DFT results

Calculations on the etch step (*Ge)2(*GeH)SiH + H2O2(g) → (*Ge)(*GeH)SiH(OH) + *Ge(OH) (H2O2 breaking the Si-Ge back bond; Ge in place of three of the site's Si neighbours) on mono-H-terminated Si(100)-(2×1) (one H bonded to each dimer atom) (simulation cell with a 1.18 nm² cross-section parallel to the surface) with ωB97M-V//r²SCAN+rVV10 (remark: not checked against measurements) yield a ΔE_ads before reaction (negative if bound) of -0.29 eV and a reaction energy relative to the separated reactants of -3.76 eV.
With ωB97M-V//r²SCAN+rVV10, we obtain for the etch step *HfF2 + *O + HF(g) → *HfF2-F + *O-H (HF splitting its H-F bond; once the site has reacted with 2 HF) on clean m-HfO2(-111) (simulation cell with a 1.31 nm² cross-section parallel to the surface) (remark: not checked against measurements) a ΔE_ads before reaction (negative if bound) of -1.09 eV.
Calculations on the reaction SiCl2(g) + Cl* → SiCl3* (insertion in a surface bond) at a surface Ge atom on Cl-covered Ge(110) (cell cross-section 1.36 nm² parallel to the surface) with ωB97M-V//r²SCAN+rVV10 (remark: not checked against measurements; includes the strain of a crowded layer) yield an adsorption energy of the reactant before it reacts (negative values mean binding) of -0.41 eV and a reaction energy from separated reactants to product of -1.55 eV.
Calculations on the reaction SiH2(g) → SiH2* (addition to dangling bonds; the Si atom bridges the two sites) at two neighbouring atoms of a step's edge (bare C and bare C) on H-covered 4H-SiC(0001) with bilayer steps, apart from the reacting sites (cell cross-section 2.62 nm² parallel to the surface) with rev-vdW-DF2//r²SCAN+rVV10 (remark: not checked against measurements; a structure isn't fully relaxed; one of the step's bonds has already formed) yield an adsorption energy of the reactant before it reacts (negative values mean binding) of -3.71 eV.